First-principles data

Task: estimate the r2SCAN result for RbNaO (P4/nmm, no. 129).
Answer: magnetic moment per atom 0.00 μ_B/atom

Q: What does r2SCAN give for the (331) surface of Sc2RuGa (Fm-3m, no. 225)?
A: The E_surf is 1.61 J/m2.